Sn2CdCaP4 in I-4, no. 82
functional: GGA-PBEsol
c13: 49.56 GPa
c33: 60.19 GPa
c44: 21.98 GPa
Poisson's ratio νH in the Hill approximation: 0.374
polycrystalline longitudinal sound velocity: 4.396 km s⁻¹
polycrystalline transverse sound velocity: 1.972 km s⁻¹

GaRuZn in Pmmm, no. 47
functional: LDA
V/N: 16.0 Å³ per atom

Cu2BaSi in Pmmn, no. 59
functional: HSE
V/N: 21.5 Å³ per atom

TeSe3O in P1, no. 1
functional: GGA-PBEsol
incompressibility: 16 GPa

Ga3AuBa in I4mm, no. 107
functional: GGA-PBEsol
remark: without LO-TO splitting
maximum zone-center phonon frequency (no LO-TO splitting): 180 cm-1

Sn2Be2P3As in C2, no. 5
functional: LDA
calculated VBM–CBM gap: 0.73 eV

Ga2Pt2CaSr in P-3m1, no. 164, using the SrYPt2Ga2 cell parameters
functional: GGA-PBEsol
DOS near EF (about ±0.2 eV): 0.598 states/eV per atom
Drude plasma energy ħω_p averaged over directions: 5.290 eV
unscreened plasma energy in the basal plane: 6.155 eV
ħω_p,c: 2.865 eV
bulk resistivity × MFP, directional mean: 12.05 10⁻¹⁶ Ω m²
product of resistivity and electron mean free path in the ab plane: 9.290 10⁻¹⁶ Ω m²

Cd2SiSeS3 in P1, no. 1
functional: GGA-PBEsol
remark: without LO-TO splitting
maximum zone-center phonon frequency (no LO-TO splitting): 506 cm-1

Pt2Ni3Co in P3m1, no. 156
functional: LAK
total magnetic moment per atom: 0.82 μB/atom

Cu2IrMg in P4/mmm, no. 123
functional: r²SCAN
V/N: 13.3 Å³ per atom

TaWCN in Pmm2
functional: r²SCAN
a-axis length: 2.855 Å
lattice constant b: 2.932 Å
unit cell dimension c: 5.070 Å
D_calc: 15.29 g/cm3
average nearest-neighbor distance: 2.210 Å

InPdTa in Cmcm, no. 63
functional: r²SCAN
D_calc: 12.60 g/cm3
average nearest-neighbor distance: 2.756 Å
a-axis length: 4.334 Å
lattice constant b: 11.63 Å
unit cell dimension c: 4.203 Å
average distance from the Ta site to its 13 nearest neighbors: 3.008 Å

GaIn3Se2S2 in R3m, no. 160, +2% (0001) biaxial strain
functional: r2SCAN+D3(BJ)
calculated min. direct gap: 0.722 eV

Ag2BaSiTe3Se in Cm, no. 8
functional: r²SCAN
mean Te NN distance: 2.517 Å

Al3PtMg3Ge2 in P-62m, no. 189
functional: HISS
calculated VBM–CBM gap: 0.00 eV

Y2ZrN3 in C2/m
functional: r²SCAN
calculated VBM–CBM gap: 0.00 eV